When AuAlTeSe (space group P4/nmm) is calculated with WC, the volume is 22.8 Å³/atom.